[r2SCAN] amorphous InGaZnO4 (cooled at 270 K/ps), Zn atom (neighbours O at 1.87, 1.90, 1.96 and 2.12 Å; H at 1.79 Å; nearest metal In at 3.06 Å; 1.79 Å from the defect) at interstitial H (charge 0; as H on metal; nearest metals Zn at 1.8 Å, In at 2.1 Å, In at 2.7 Å, Ga at 3.2 Å and In at 3.5 Å) (remark: a learned potential made the glass; the structure isn't a minimum in HSE06; this form is never the stable one in HSE06): spin-up minus spin-down s-electron count in the atomic PAW sphere = -0.013 electrons, p-electron spin moment of the atom within its PAW sphere = -0.009 electrons, atomic d spin population ρ_d within the PAW radius = 0.098 electrons